Simulation summary

## Sb2 cluster adsorbed on monolayer MoS<sub>2</sub>, minimum-energy surface-parallel geometry
r2SCAN+rVV10 results
shortest Sb-Sb distance within the cluster: 2.49 Å
shortest distance to a surface S atom: 3.56 Å
net Bader charge on the cluster: 0.09 e
net Hirshfeld spin moment on the cluster: 0.0 μB
adhesion energy against the free cluster frozen in this shape (positive if bound): 0.35 eV

## Sb_4 cluster on the clean GaN(10-10) surface, minimum-energy surface-parallel geometry
r2SCAN+rVV10 results
shortest Sb-Sb distance within the cluster: 2.93 Å
shortest distance to a surface N atom: 2.16 Å
net Bader charge on the cluster: 1.18 e
net Hirshfeld spin moment on the cluster: 0.0 μB
adhesion energy against the free cluster frozen in this shape (positive if bound): 8.99 eV

## Sb_6/α-cristobalite SiO<sub>2</sub>(101) with 4.9 single Si–OH groups per nm², lowest in energy among the heaped or upright isomers
r2SCAN+rVV10 results
shortest Sb-Sb distance within the cluster: 2.85 Å
shortest distance to a surface H atom: 2.99 Å
net Bader charge on the cluster: 0.10 e
net Hirshfeld spin moment on the cluster: 0.0 μB
adhesion energy against the free cluster frozen in this shape (positive if bound): 0.69 eV

## a 3-atom Sb cluster on bare monoclinic HfO2(-111), lowest flat-lying form
r2SCAN+rVV10 results
shortest Sb-Sb distance within the cluster: 2.75 Å
shortest distance to a surface O atom: 2.06 Å
net Bader charge on the cluster: 0.12 e
net Hirshfeld spin moment on the cluster: 0.7 μB
adhesion energy against the free cluster frozen in this shape (positive if bound): 2.17 eV

## Sb_4 on TiN(111) whose next N layer is fully replaced by NH, lowest in energy among the heaped or upright isomers
r2SCAN+rVV10 results
remark: an idealized termination
shortest Sb-Sb distance within the cluster: 2.82 Å
shortest distance to a surface H atom: 2.97 Å
net Bader charge on the cluster: 0.04 e
net Hirshfeld spin moment on the cluster: 0.0 μB
adhesion energy against the free cluster frozen in this shape (positive if bound): 0.66 eV

## Sb_2/α-Al<sub>2</sub>O<sub>3</sub>(0001) (clean surface), lowest in energy among the heaped or upright isomers
r2SCAN+rVV10 results
remark: the heaped form may be barely stable, or a saddle
shortest Sb-Sb distance within the cluster: 2.46 Å
shortest distance to a surface Al atom: 2.88 Å
net Bader charge on the cluster: 0.03 e
net Hirshfeld spin moment on the cluster: 0.0 μB
adhesion energy against the free cluster frozen in this shape (positive if bound): 0.48 eV

## Sb cluster with 2 atoms on Cu(111), minimum-energy surface-parallel geometry
r2SCAN+rVV10 results
shortest Sb-Sb distance within the cluster: 2.94 Å
shortest distance to a surface Cu atom: 2.56 Å
net Bader charge on the cluster: 0.13 e
net Hirshfeld spin moment on the cluster: 0.0 μB
adhesion energy against the free cluster frozen in this shape (positive if bound): 4.85 eV

## Sb3 cluster adsorbed on monolayer WSe<sub>2</sub>, lowest in energy among the heaped or upright isomers
r2SCAN+rVV10 results
shortest Sb-Sb distance within the cluster: 2.71 Å
shortest distance to a surface Se atom: 3.73 Å
net Bader charge on the cluster: 0.05 e
net Hirshfeld spin moment on the cluster: 0.9 μB
adhesion energy against the free cluster frozen in this shape (positive if bound): 0.41 eV